Computed values

rVV10 predicts that Sn-site Al in hafnium zirconium tin selenide Hf2ZrSnSe8 (P3m1, #156) (on 1 of 4 sublattice sites) (remark: doubtful: the moment doesn't fit the electron count, so bands are partly filled on this k-mesh) has a net spin moment of the cell of 0.769 μB and a largest spin moment on one atom of 0.088 μB.